* NaCaSbO4 (Pbcn): DD-r2SCANH with spin-orbit coupling difference between the lowest direct and fundamental band gaps (E_dir − Eg) in DD-r2SCANH 0.00 eV
* thallium hexafluoroantimonate (R-3): DD-r2SCANH with spin-orbit coupling difference between the lowest direct and fundamental band gaps (E_dir − Eg) in DD-r2SCANH 0.21 eV
* MgHgTe2 (R3m): DD-r2SCANH with spin-orbit coupling difference between the lowest direct and fundamental band gaps (E_dir − Eg) in DD-r2SCANH 0.00 eV
* PbLaMgTaO6 (R3): DD-r2SCANH with spin-orbit coupling difference between the lowest direct and fundamental band gaps (E_dir − Eg) in DD-r2SCANH 0.07 eV
* Hf2Ta2O9 (Ima2): DD-r2SCANH with spin-orbit coupling difference between the lowest direct and fundamental band gaps (E_dir − Eg) in DD-r2SCANH 0.05 eV
* GeSi35C36 (P3m1): DD-r2SCANH with spin-orbit coupling difference between the lowest direct and fundamental band gaps (E_dir − Eg) in DD-r2SCANH 1.69 eV
* BeSiB2P4 (I-4): DD-r2SCANH difference between the lowest direct and fundamental band gaps (E_dir − Eg) in DD-r2SCANH 0.03 eV
* CaGa2O(BO3)2 (R-3c): DD-r2SCANH with spin-orbit coupling difference between the lowest direct and fundamental band gaps (E_dir − Eg) in DD-r2SCANH 0.00 eV
* AsTeSe2 (P1): DD-r2SCANH with spin-orbit coupling difference between the lowest direct and fundamental band gaps (E_dir − Eg) in DD-r2SCANH 0.29 eV
* Mg9Zn2As4Te5 (R-3m): DD-r2SCANH with spin-orbit coupling difference between the lowest direct and fundamental band gaps (E_dir − Eg) in DD-r2SCANH 0.50 eV
* mercury(II) molybdate (C2/c): DD-r2SCANH with spin-orbit coupling difference between the lowest direct and fundamental band gaps (E_dir − Eg) in DD-r2SCANH 0.27 eV
* ThTiO4 (I4_1/a): DD-r2SCANH with spin-orbit coupling difference between the lowest direct and fundamental band gaps (E_dir − Eg) in DD-r2SCANH 0.10 eV